Crystal & Symmetry & Functional & Mean interband ε2 from 800 to 2500 nm \\
\hline
BaLaAgSi$_{3}$ & #69 & DFT (r2SCAN) & 17 \\